Formula & Symmetry & Functional & Remark & Energy of mixing ΔE$_{mix}$ (reference states: Pb$_{3}$ZnSTe$_{3}$ and Pb$_{3}$ZnSSe$_{3}$, both in space group Amm2) [meV atom⁻¹] \\
\hline
Pb$_{3}$ZnSTe$_{2}$Se & #6 & LDA (VWN) & doubtful: it includes the strain energy of another functional's geometry & 16.29 \\